crystal; space group; theory; result
cubic Fe4MoZr; No. 216; r2SCAN; net spin moment 1.6 μB per atom
hexagonal IrRhMg4Ge2; No. 187; r2SCAN; "average Bader charge of Mg 1.54 e; average Bader charge of Rh -2.47 e; average Bader charge of Ir -2.89 e; average Bader charge of Ge -0.41 e"
orthorhombic Ni4NbB2; No. 65; r2SCAN; "μ_0M_s 0.11 T; DOS spin polarization at EF -23 %"
Y6AlSe3S2; C2/m; r2SCAN; "plasma energy 3.53 eV; Fermi velocity vF (rms) 5.37 ×10⁵ m/s; λ × ρ0 22.6 ×10⁻¹⁶ Ω m²; smallest principal plasma frequency 2.77 eV; largest principal value of ωp 3.94 eV; resistivity scaling figure of merit ρλ for the best axis 18.4 ×10⁻¹⁶ Ω m²"